DFT results

r²SCAN predicts that tetragonal ZnPtIrZr (100) (space group I-4m2) (8.2 Å thick film) has a density of electronic states g(E) within roughly 0.2 eV on either side of the Fermi level of 0.588 states/eV per atom.
GGA-PBEsol gives monoclinic Ti$_{2}$CoSe$_{4}$ (110) (space group C2/m) (10.0 Å thick film) a density of electronic states g(E) within roughly 0.2 eV on either side of the Fermi level of 0.582 states/eV per atom, a spin polarization ratio near the Fermi energy of -21.55 % and a largest atomic spin magnetic moment of 0.812 Bohr magnetons.
LDA gives rhombohedral Cu$_{4}$ZrMg$_{3}$ (10-10) (space group R-3m) (3.8 Å thick film) a density of electronic states g(E) within roughly 0.2 eV on either side of the Fermi level of 0.707 states/eV per atom.
r²SCAN predicts that Ba2Au2Sn (space group Immm) has a density of electronic states g(E) within roughly 0.2 eV on either side of the Fermi level of 0.286 states/eV per atom.